Crystal, Symmetry, System, Theory, Remark, Result
bixbyite In2O3, Ia-3, "Hf on In's site next to interstitial O, charge 0, spin 1/2, on the In site with 6 O at a mean 2.19 Å, about C1 symmetry, nucleus: In with 6 O at 2.10 to 2.23 Å, 2.1 Å from the atom with the most spin", PBEsol on HSE06 geometries, this charge is never the stable one, quadrupolar coupling constant C_Q of ¹¹⁵In 182 MHz; Voronoi atomic spin population ρ -0.003 electrons
cluster of 6 W atoms on the bare NiAl(110) surface, -, unreacted adsorbed state, r2SCAN+rVV10, "this method missed its lab check; a larger cell may hold a lower, longer shape", heaped or upright minus flat-lying energy difference 0.12 eV
amorphous indium gallium zinc oxide with an atomic ratio of In:Ga:Zn = 3:2:1, -, "O atom (neighbours Zn at 1.95 Å (which has 5 O), In at 2.02 Å (5 O), In at 2.34 Å (6 O); 1.89 Å from the defect) at an O vacancy (charge +2; the missing O was bonded to 3 In and 1 Ga; nearest metals In at 2.1 Å, In at 2.5 Å, In at 2.5 Å, Ga at 2.8 Å and Ga at 3.7 Å), broadening width 1 eV, energies corrected to reproduce the experimental peak in ZnO", LAK with a full core hole on r2SCAN geometries, such values missed their lab check; a learned potential made the glass, "E_onset (O K-edge, σ = 0.25 Mb) 530.42 eV; centroid energy of the O K-edge absorption spectrum between 528 and 548 eV 538.19 eV; photon energy of the 1st of 3 absorption maxima at the oxygen K edge 533.3 eV; energy of the 2nd of 3 maxima in the oxygen K-edge X-ray absorption spectrum 539.2 eV; energy of the 3rd of 3 peaks in the O K-edge XAS spectrum 542.9 eV"
fragmentation of adsorbed CH3CH into CH3 and CH adspecies on Al-terminated Ni2Al3(10-11), -, -, harmonic transition-state theory on rev-vdW-DF2, this method missed its lab check on barriers, "decadic logarithm of the forward rate coefficient in s⁻¹ at 200 °C -1.9; decadic logarithm of the forward rate coefficient in s⁻¹ at 300 °C 0.9; decadic logarithm of the forward rate coefficient in s⁻¹ at 400 °C 2.8; common logarithm of the rate constant of the back reaction in s⁻¹ per site, at 300 °C and unit coverages -9.4"
O_3≡Ge• center near the Ge(001)/nitrided GeO2 interface, -, "5.1 Å into the amorphous GeO2 from interface 1, total charge 0, reaction: Ge• + HCl → Ge-Cl + H", r2SCAN+rVV10, one path at one site in one model; not checked against measurements, asymptotic reaction energy (separated reactants to separated products) 0.55 eV
amorphous In-Ga-Zn oxide (In:Ga:Zn = 1:3:2), -, metal atom (of those within 4 Å) whose 1s level changes most at interstitial H (charge +1), LAK ΔSCF on r2SCAN geometries, "not checked against measurements; a learned potential made the glass; without the cell's charged background, about 0.2 eV higher per unit of positive charge; some sites include a lasting rearrangement of the glass", "average Zn 2p chemical shift at 15 zinc sites from the mean zinc binding energy in the defect-free film 0.36 eV; Zn 2p BE shift vs. the defect-free film's Zn mean (lowest of 15 Zn sites) -0.13 eV; E_b(Zn 2p, highest of 15 Zn sites) − E_b(Zn 2p, defect-free film mean) 0.84 eV"
a parallel bilayer of GaSe-type InS on ZrSe2 in AbC BccB stacking, -, "sites lettered from the bottom, anions in capitals, strained to a common lattice", LDA, not checked against measurements, energy relative to AbC AbbA stacking 28.37 meV per unit cell; van der Waals gap (distance between facing atomic planes) 2.964 Å; potential step ΔV (upper minus lower vacuum) -48.4 mV; in-plane rigid-layer mode frequency 11.1 1/cm; ω_LBM (rigid layers) 30.1 1/cm
platinum dialuminide, "Fm-3m, no. 225", "Si dissolved, chemical potentials bounded by the elemental phases or spontaneous vacancy formation, competing compounds not considered", PBEsol on r2SCAN geometries, the same calculation in r2SCAN missed its lab check, "equilibrium E_a for Al-vacancy-assisted diffusion from the ground-state site, Pt-rich 2.52 eV; Q (V_Al mechanism, equilibrium, Al-rich, from the most stable site) 4.81 eV"
wolfram, "Pm-3n, no. 223", Cl_{i} diffusion, r2SCAN+rVV10 + harmonic transition-state theory on rescaled r2SCAN geometries and vibrations, "not checked against measurements; most of the impurity would be trapped at vacancies, so a measured diffusivity would be lower", common logarithm of the diffusion constant in m² s⁻¹ at 100 °C -20.1; common logarithm of the diffusion constant in m² s⁻¹ at 400 °C -13.7; common logarithm of the diffusion constant in m² s⁻¹ at 800 °C -10.8; Arrhenius activation energy E_a of diffusion at 400 °C 1.05 eV; log₁₀ of the diffusivity prefactor in m²/s at 400 °C -5.8
amorphous SiO2 with 4.1 OH per nm², -, "band of the Si-O stretch of O bonded to Hf and Si (mixed with the Si-O stretch of OH bonded to Si; one mode per cell) at the reacting site before the step O-H* + O-Hf(C5H5)(NMe2)2* → (O)2Hf(C5H5)(NMe2)* + HNMe2 (earlier: HfCp(NMe2)3 binds at O-H and loses NMe2 as HNMe2), 1.5 nm² cell", PBEsol, "not checked against measurements; one small patch, and a learned potential made the glass; rough, from few k-points", "I_IR per cell (in-plane, x + y) 280 km/mol"
2H-WSe2 (P63/mmc) with a substitutional Zr_W density of 6.7×10²⁰ cm⁻³ (4.17% of the W sublattice), -, "layered bulk, periodic dopants (q = 0), undoped r2SCAN+rVV10 cell, w/o SOC", r2SCAN on r2SCAN+rVV10 geometries, the same calculation in HSE06 missed its lab check, "theoretical energy gap change due to doping, between the band edges of host character -0.082 eV"
"(10-10) facet of β-Si3N4, bare before replacement of 2 N by 3 O at 3.0 nm⁻²", -, "recoil ejection of SiO from the surface, one trajectory at a recoil energy of 20.83 eV, collective outward-normal kick to SiO including bridging ligands, 1 Si-N, 2 Si-O and 1 O-Si surface bonds, Si 1.04 Å below the highest atom, 1.32 nm² cell, 0 K", r2SCAN molecular dynamics, -, largest force drawing SiO back toward the surface 14.41 eV/Å; height gain of the SiO at peak restoring force 0.71 Å; ejection angle from the surface normal as the SiO clears the surface 11 deg; translational kinetic energy of SiO parallel to the surface at the moment of escape 0.02 eV; rotation-vibration kinetic energy of the SiO fragment as it breaks free of the surface 1.07 eV; E_k(slab) when the SiO gets clear of the surface 4.62 eV